DFT results

With r²SCAN, we obtain for SiGe (F-43m) with Mn on 3.12% of the Si sites (7.3×10²⁰ cm⁻³) (ordered alloy, periodic array of neutral dopants, at the undoped r2SCAN lattice, no spin-orbit coupling) (remark: not checked against measurements; its carriers are neither clearly free nor bound; the valence band edge is ill-defined) a lowest min.-spin Mn d-level centroid in the CB, E − E_VBM of 1.59 eV, an E_d,min − E_V for the lowest minority-spin Mn d level in the conduction band of 1.13 eV, a top of the lowest minority-spin Mn d level in the conduction band above the valence band edge of 2.27 eV, an electron filling of the lowest spin-minority Mn d-derived level in the conduction band of 0.0 % and a localization on Mn of the lowest minority-spin Mn d level in the CB of 48 %.